DFT results

Compound; Symmetry; System; Theory; Remark; Result
strontium calcium oxide Sr3CaO4; Pm-3m; -; WC; -; V/N 16.2 Å3/atom
barium calcium zinc selenide BaCaZnSe3; Cmcm; -; GGA-PBEsol; -; εs 13.4
Re3Ga intermetallic; Fm-3m; fixed Mn3Ga cell; HISS; doubtful; average Fermi velocity 2.962 10⁵ m/s
L12 SnPt3; Pm-3m; -; rVV10; -; lowest zone-center optical phonon frequency (negative if imaginary) 78.43 1/cm
tantalum titanium aluminum boride TaTi2AlB; P4/mmm; -; DFT-LDA; -; lowest zone-center optical phonon frequency (negative if imaginary) 146.2 1/cm
ZrGeO4; I4_1md; fixed ZrPbO4 cell; DFT-LDA; -; calculated band gap 0.90 eV
Mo2W2SeS7; P1; -; HLE17; doubtful; electron effective mass 0.74 m0
Cd4MgS5; I-4m2; -; GGA-PBEsol; -; elastic-constant Debye temperature TD 233.8 K